## ZrSiSb (#129)
DFT-r2SCAN results
calculated electronic band gap: 0.00 eV

## CdSnP2 chalcopyrite
r2SCAN+rVV10 results
total magnetic moment per atom: 0.00 μ_B/atom

## Hf2AlN MAX phase (0001) surface (#194)
PET-MAD results
non-dissociative H2O adsorption energy for structures optimised and evaluated with a machine-learning interatomic potential: -0.78 eV

## CaScHf3N5 (#12)
DFT-PBEsol results
calculated electronic band gap: 0.00 eV

## La4Ac2CuW2O13Cl5 (#2)
r2SCAN+rVV10 results
total magnetic moment per atom: 0.00 μ_B/atom

## HfSiAs (001) surface (#129)
the study of adsorption in HSE06 (starting from r2SCAN's structures) results
HSE06 ΔE_ads(H): -0.45 eV
energy of adsorption of OH from the Heyd–Scuseria–Ernzerhof (HSE06) functional: 0.23 eV
HSE06 adsorption energy of H relative to that of OH: -0.68 eV

## Hf3Cu2Ag (#129)
DFT-r2SCAN results
volume: 17.7 Å³/atom

## Zr19N20 (#160)
DFT-r2SCAN results
volume: 12.3 Å³/atom

## VBO4 (#152)
r2SCAN+U results
calculated electronic band gap: 3.44 eV

## HfBe2 (#191)
DFT-r2SCAN results
heat of formation: -0.20 eV per atom

## Ta7TlTe2 (P4/mmm)
r2SCAN+rVV10 results
density ρ: 13.47 g cm⁻³
cohesive energy Ec: 6.70 eV per atom
electronic density of states at the Fermi level N(EF): 0.742 per eV per atom

## SrCaMgTeO6 (#7)
DFT-r2SCAN results
modulus of rigidity (G): 79 GPa
Young modulus: 199 GPa

## MgCrO4 (P-1)
DFT-r2SCAN results
calculated electronic band gap: 2.82 eV

## KZr2TiN4 (R-3m)
DFT-r2SCAN results
heat of formation: -1.56 eV per atom

## La27AcAs26 (Pm-3m), no spin
r2SCAN+rVV10 results
heat of formation: -1.43 eV per atom

## Ba5Sb2O2 (P4/mmm)
r2SCAN+rVV10 results
B0: 42 GPa

## Ti19V4O48 (#12)
r2SCAN+U results
modulus of rigidity (G): 100 GPa
Young modulus: 257 GPa

## Zn8B12O25 (#8)
r2SCAN+rVV10 results
heat of formation: -2.26 eV per atom

## PbHfS3 (Pnma)
r2SCAN+rVV10 results
B0: 86 GPa

## Sr3Ni3GeP2 (#36)
DFT-r2SCAN results
calculated electronic band gap: 0.00 eV

## Fe(HSO4)(SO4) (#1)
r2SCAN+U+rVV10 results
heat of formation: -1.49 eV per atom

## La2SnO (C2/c), (111) surface
DFT-r2SCAN results
remark: perhaps lowered by a distortion
surface energy σ: 0.60 J/m^2

## Fe7Co11 (Cmmm)
DFT-r2SCAN results
volume: 11.3 Å³/atom

## BaScZr2N4 (#166)
DFT-r2SCAN results
heat of formation: -1.75 eV per atom